Calculated properties

We ran EAM (force field) on Ni2AgCu2Al5 in C2/m (-1.2% biaxial strain in the (010) plane) (remark: doubtful: it relaxed to a cell whose proportions differ from the given one's by over 8%) and found that its total energy per atom referenced to zero strain is 1.457 meV per atom and its mean biaxial stress (tension positive) is -1.248 GPa.
When monoclinic C₃Ta₂Zr₂ in C2/m (shear strain of +3% between the [001] and [010] directions) is calculated with PET-OMat-S (machine-learned potential), the total energy per atom referenced to zero strain is 5.536 meV per atom and the shear stress τ is 4.261 GPa.